## hcp zinc (P63/mmc), single-crystalline, (10-11) top surface, I ∥ [-12-10], specularity parameter p = 0 at all surfaces
r2SCAN + a Boltzmann size-effect model results
thin-film resistivity at 295 K (5 nm thick): 13.9 μΩ cm
thin-film resistivity at 295 K (10 nm thick): 10.7 μΩ cm
thin-film resistivity at 295 K (20 nm thick): 8.95 μΩ cm

## D022 Al3Hf (I4/mmm), averaged over orientations, single crystal with fully diffuse surfaces, D022 structure
r2SCAN + a Boltzmann size-effect model results
remark: not checked against measurements; its bulk resistivity comes from a calculation that missed its lab check
thin-film resistivity at 295 K (5 nm thick): 23.1 μΩ cm
thin-film resistivity at 295 K (10 nm thick): 16.5 μΩ cm
thin-film resistivity at 295 K (20 nm thick): 12.9 μΩ cm
thin-film resistivity at 295 K (50 nm thick): 10.7 μΩ cm

## NbPd2 (Immm), (001) top surface, current along [100], single crystal with fully diffuse surfaces
r2SCAN + a Boltzmann size-effect model results
remark: not checked against measurements; its bulk resistivity comes from a calculation that missed its lab check
thin-film resistivity at 295 K (5 nm thick): 12.4 μΩ cm
thin-film resistivity at 295 K (10 nm thick): 11.0 μΩ cm
thin-film resistivity at 295 K (20 nm thick): 10.2 μΩ cm

## Ga2InAu2 (P63/mmc), J ⟂ [1-100] within the (11-20) surface plane, single crystal, Fuchs-Sondheimer-type diffuse surfaces with p = 0
r2SCAN + a Boltzmann size-effect model results
remark: not checked against measurements; its bulk resistivity comes from a calculation that missed its lab check
thin-film resistivity at 295 K (5 nm thick): 48.5 μΩ cm
thin-film resistivity at 295 K (10 nm thick): 34.7 μΩ cm
thin-film resistivity at 295 K (20 nm thick): 27.4 μΩ cm

## dinickel silicide (Pnma), single-crystalline, specularity parameter p = 0, average over crystal orientations
RPBE + a Boltzmann size-effect model results
remark: not checked against measurements; its bulk resistivity comes from a calculation that missed its lab check
thin-film resistivity at 295 K (5 nm thick): 33.7 μΩ cm
thin-film resistivity at 295 K (10 nm thick): 27.4 μΩ cm
thin-film resistivity at 295 K (20 nm thick): 24.1 μΩ cm
thin-film resistivity at 295 K (50 nm thick): 22.2 μΩ cm

## CsCl-type rhodium aluminide, single-crystalline, (111) top surface, I ∥ [10-1], specularity parameter p = 0 at all surfaces
r2SCAN + a Boltzmann size-effect model results
remark: not checked against measurements; its bulk resistivity comes from a calculation that missed its lab check
thin-film resistivity at 295 K (5 nm thick): 17.7 μΩ cm
thin-film resistivity at 295 K (10 nm thick): 11.8 μΩ cm
thin-film resistivity at 295 K (20 nm thick): 8.42 μΩ cm

## L10 InMg, J ⟂ [1-10] within the (111) surface plane, single crystal, Fuchs-Sondheimer-type diffuse surfaces with p = 0
r2SCAN + a Boltzmann size-effect model results
remark: not checked against measurements; its bulk resistivity comes from a calculation that missed its lab check
thin-film resistivity at 295 K (5 nm thick): 13.5 μΩ cm
thin-film resistivity at 295 K (10 nm thick): 9.86 μΩ cm
thin-film resistivity at 295 K (20 nm thick): 7.84 μΩ cm

## InPdLu (P-62m), single-crystalline, specularity parameter p = 0, average over crystal orientations
r2SCAN + a Boltzmann size-effect model results
remark: not checked against measurements; its bulk resistivity comes from a calculation that missed its lab check; the phonons aren't converged
thin-film resistivity at 295 K (5 nm thick): 67.5 μΩ cm
thin-film resistivity at 295 K (10 nm thick): 56.4 μΩ cm
thin-film resistivity at 295 K (20 nm thick): 50.8 μΩ cm
thin-film resistivity at 295 K (50 nm thick): 47.7 μΩ cm